Within r2SCAN+SOC, the (010) surface of La3Al3Si in Imm2 (8.8 Å film) is found to have a work function of 3.38 eV.